Computed values

trigonal GeSi$_2$C$_2$Sn [P3m1, no. 156], neutral Ge vacancy (site 2 of 2), 48-atom simulation cell by r2SCAN => density of electronic states g(E) within roughly 0.4 eV on either side of the Fermi level 0.076 states/eV per atom
CaBe2Ge2 [P4/nmm], (100) surface, 8.1 Å film by LDA => density of electronic states g(E) within roughly 0.2 eV on either side of the Fermi level 0.260 states/eV per atom
Fe2PBr [P4mm] by rev-vdW-DF2 => atomic volume 17.7 Å3/atom
rhombohedral InBP$_2$(11$\bar{2}$0) [R3m, no. 160], slab thickness = 7.3 Å by PBE+D3(BJ) => E$_{vac}$ − E$_{VBM}$ 4.99 eV
Y2AlSnGe2 [C2/m], (100) surface, 10.4 Å film by PBE => γ$_{surf}$ 1.05 J/m2
LaRhGe3 [I4mm] by PBE => atomic volume 20.2 Å3/atom
monoclinic GaB$_6$As [C2, no. 5], neutral O interstitial, 32-atom simulation cell by PBE+D3(BJ) (remark: doubtful: the average over energy may be far from the value at the Fermi level itself, and can even change the other way) => density of electronic states g(E) within roughly 0.4 eV on either side of the Fermi level 0.074 states/eV per atom
MoRuSi [F-43m], (110) surface, 10.2 Å film by LDA => workfunction 4.70 eV